Computed values

hydroxylated α-cristobalite SiO2(101) with 4.9 single silanols per nm², reaction O-H* + ReF6 → O-ReF5* + HF (first ligand exchange), 1.63 nm² supercell
functional: r2SCAN+rVV10
transition-state Bader charge of the reacting Re atom: 3.21 e
transition-state Bader charge of the reacting F atom: -0.64 e